Formula; Space group; Theory; Enthalpy of formation [eV atom⁻¹]
LaNiGa; C2/m; r2SCAN+rVV10; -0.5
ScPt₂Ga₄; R-3m; SevenNet-0 (machine-learned potential); -0.8
Mo₄SiC₂P; P-6m2; DFT-r2SCAN; -0.2
MgCo₂P₂; I4/mmm; DFT-r2SCAN; -0.6